Q: What does PET-MAD-S 1.6 (machine-learned potential) give for orthorhombic V2Ga intermetallic (Cmcm, no. 63)?
A: The shear modulus (Hill average) is 82.21 GPa, the Young's modulus (Hill average) is 209.9 GPa, the Poisson's ratio (Hill average) is 0.277, the longitudinal speed of sound in a polycrystal is 6.174 km/s, the transverse speed of sound in a polycrystal is 3.429 km/s and the elastic Debye temperature is 476.5 K.

Q: What does SevenNet-0 (machine-learned potential) give for tetragonal Fe2PtGa3 intermetallic (P4/mmm, no. 123)?
A: The shear modulus (Hill average) is 33.87 GPa, the Young's modulus (Hill average) is 92.37 GPa, the elastic constant C11 is 123.6 GPa, the elastic constant C12 is 95.77 GPa, the elastic constant C13 is 103.3 GPa and the elastic constant C33 is 193.4 GPa.

Q: What does PET-OMat-S (machine-learned potential) give for rhombohedral Ag3NbS3Se (R3m, no. 160)?
A: The shear modulus (Hill average) is 11.98 GPa, the Young's modulus (Hill average) is 30.78 GPa, the elastic constant C11 is 39.09 GPa, the elastic constant C12 is 14.54 GPa, the elastic constant C13 is 18.24 GPa and the elastic constant C33 is 33.59 GPa.

Q: What does PET-OMat-S (machine-learned potential) give for rhombohedral gold copper germanide (Au2CuGe4) (R-3m, no. 166)?
A: The shear modulus (Hill average) is 16.37 GPa, the Young's modulus (Hill average) is 46.27 GPa, the elastic constant C11 is 110.2 GPa, the elastic constant C12 is 81.39 GPa, the elastic constant C13 is 69.10 GPa and the elastic constant C33 is 144.5 GPa.

Q: What does SevenNet-l3i5 (machine-learned potential) give for tetragonal Cr2Ni3 intermetallic (I4/mmm, no. 139)?
A: The shear modulus (Hill average) is 82.16 GPa, the Young's modulus (Hill average) is 220.9 GPa, the elastic constant C11 is 358.4 GPa, the elastic constant C12 is 130.8 GPa, the elastic constant C13 is 198.4 GPa and the elastic constant C33 is 366.9 GPa.

Task: estimate the PBEsol result for orthorhombic ordered Hg0.75Cd0.25S (Amm2, no. 38).
Answer: shear modulus (Hill average) 15.95 GPa, Young's modulus (Hill average) 43.98 GPa, Poisson's ratio (Hill average) 0.379, longitudinal speed of sound in a polycrystal 3.443 km/s, transverse speed of sound in a polycrystal 1.520 km/s and elastic Debye temperature 173.9 K

Task: estimate the PET-MAD-S 1.6 (machine-learned potential) result for trigonal ordered Hf0.5Ti1.5Sn (P-3m1, no. 164) (P-3m1 ordering, 43% unlike pairs).
Answer: shear modulus (Hill average) 52.19 GPa, Young's modulus (Hill average) 136.5 GPa, highest zone-centre vibration of the computed cell 257.5 cm⁻¹, energy relative to the P-6m2 order -6.025 meV/atom, Poisson's ratio (Hill average) 0.307 and longitudinal speed of sound in a polycrystal 4.801 km/s

Task: estimate the SevenNet-0 (machine-learned potential) result for orthorhombic Sr2CdBi2 intermetallic (Cmc21, no. 36).
Answer: shear modulus (Hill average) 10.90 GPa, Young's modulus (Hill average) 28.96 GPa, Poisson's ratio (Hill average) 0.328, longitudinal speed of sound in a polycrystal 2.553 km/s, transverse speed of sound in a polycrystal 1.290 km/s and elastic Debye temperature 130.7 K

Q: What does MACE-MPA-0 (machine-learned potential) give for orthorhombic hafnium titanium carbide (HfTi2C4) (Immm, no. 71)?
A: The shear modulus (Hill average) is 124.7 GPa, the Young's modulus (Hill average) is 326.6 GPa, the Poisson's ratio (Hill average) is 0.310, the longitudinal speed of sound in a polycrystal is 7.477 km/s, the transverse speed of sound in a polycrystal is 3.925 km/s and the elastic Debye temperature is 618.2 K.

Q: What does SevenNet-l3i5 (machine-learned potential) give for tetragonal strontium titanium oxide (Sr2Ti2O5) (P4/mmm, no. 123)?
A: The shear modulus (Hill average) is 64.44 GPa, the Young's modulus (Hill average) is 163.1 GPa, the elastic constant C11 is 265.8 GPa, the elastic constant C12 is 126.2 GPa, the elastic constant C13 is 59.23 GPa and the elastic constant C33 is 126.9 GPa.

Task: estimate the MACE-MPA-0 (machine-learned potential) result for Sc4BiTe3 (Pmmm).
Answer: shear modulus (Hill average) 28.73 GPa, Young's modulus (Hill average) 73.89 GPa, Poisson's ratio (Hill average) 0.286, longitudinal speed of sound in a polycrystal 3.951 km/s, transverse speed of sound in a polycrystal 2.163 km/s and elastic Debye temperature 242.1 K

Q: What does PET-OMat-S (machine-learned potential) give for SrNiGe3 (I4mm)?
A: The shear modulus (Hill average) is 35.11 GPa, the Young's modulus (Hill average) is 90.69 GPa, the elastic constant C11 is 107.7 GPa, the elastic constant C12 is 56.24 GPa, the elastic constant C13 is 51.48 GPa and the elastic constant C33 is 119.2 GPa.

Task: estimate the PET-OMat-S (machine-learned potential) result for Pd2Co13 (P-1).
Answer: shear modulus (Hill average) 84.14 GPa, Young's modulus (Hill average) 218.0 GPa, Poisson's ratio (Hill average) 0.295, longitudinal speed of sound in a polycrystal 5.555 km/s, transverse speed of sound in a polycrystal 2.993 km/s and elastic Debye temperature 440.2 K

Task: estimate the r²SCAN result for hexagonal magnesium yttrium oxide (Mg2Y2O5) (P63/mmc, no. 194) (in the unit cell of Mg2Sc2O5).
Answer: shear modulus (Hill average) 41.05 GPa, Young's modulus (Hill average) 116.0 GPa, elastic constant C11 329.3 GPa, elastic constant C12 285.4 GPa and elastic constant C13 127.2 GPa

Task: estimate the Stillinger-Weber (force field) result for trigonal ordered Cd0.5Hg0.5Se0.25Te0.75 (P3m1, no. 156).
Answer: shear modulus (Hill average) 18.05 GPa, Young's modulus (Hill average) 47.69 GPa, elastic constant C11 70.42 GPa, elastic constant C12 33.69 GPa, elastic constant C13 29.86 GPa and elastic constant C33 72.47 GPa

Q: What does PBEsol give for cubic perovskite lithium tantalate?
A: The shear modulus (Hill average) is 108.6 GPa, the Young's modulus (Hill average) is 277.6 GPa, the elastic constant C11 is 478.6 GPa, the elastic constant C12 is 73.73 GPa and the elastic constant C44 is 69.64 GPa.
In the lab, LiTaO3 (R3c) shows a Young's modulus of 200 GPa (approximate value). In the lab, LiTaO3 (trigonal, R3c) shows a shear modulus of 92.02 GPa (298 K, Hill average of measured adiabatic single-crystal elastic constants).